We ran LDA on rhombohedral B$_{6}$P (boron subphosphide) (R$\bar{3}$m, no. 166) (at 6 GPa) and found that its lowest optical phonon at the zone centre (negative if imaginary) is 332.3 cm⁻¹. When tetragonal Al$_{3}$As$_{2}$Sb (I$\bar{4}$m2, no. 119) (on the lattice of Ga3As2Sb) is calculated with PET-OMAD-S (machine-learned potential), the lowest optical phonon at the zone centre (negative if imaginary) is 67.60 cm⁻¹. We ran PBEsol on YLuSi2O7 (C2) (at 1.5 GPa) and found that its lowest optical phonon at the zone centre (negative if imaginary) is 99.47 cm⁻¹, its mean electronic relative permittivity is 3.307 and its long-wavelength refractive index (mean over directions) is 1.819. When AlB2-type vanadium diboride (P6/mmm, no. 191) (+1.6% uniaxial strain along [1-100]) is calculated with PET-OMat-S (machine-learned potential), the lowest optical phonon at the zone centre (negative if imaginary) is 438.9 cm⁻¹. When tetragonal O$_{6}$Pb$_{2}$SnTi (I4/m, no. 87) is calculated with LDA, the lowest optical phonon at the zone centre (negative if imaginary) is -74.81 cm⁻¹, the mean electronic relative permittivity is 7.108, the long-wavelength refractive index (mean over directions) is 2.666 and the birefringence (extraordinary less ordinary index) is 0.011. When Ga2B2N3P (Amm2) is calculated with PET-OMAD-S (machine-learned potential), the lowest optical phonon at the zone centre (negative if imaginary) is -63.23 cm⁻¹. When hexagonal indium nitride (+1.5% uniaxial strain along [1-100], other dimensions held) is calculated with GFN1-xTB (tight binding), the lowest optical phonon at the zone centre (negative if imaginary) is 68.00 cm⁻¹. When zinc-blende aluminum phosphide (-1.6% biaxial strain in the (001) plane) is calculated with PET-OMat-S (machine-learned potential), the lowest optical phonon at the zone centre (negative if imaginary) is 433.6 cm⁻¹.